First-principles data

Ag3PO4 (C2/c), -1% biaxial strain in the (010) plane by DFT-LDA -> hole eff. mass (directional harmonic avg.) 1.533 m0